Simulation summary

Crystal, Space group, System, Functional, Result
Ta5Pt, C2/m, +0.75% biaxial strain in the (100) plane, AM05, density of states within about 0.2 eV of the Fermi level 0.681 states/eV per atom
AgInSn, P4₂/mmc, -, HSE06, calculated band gap 0.0 eV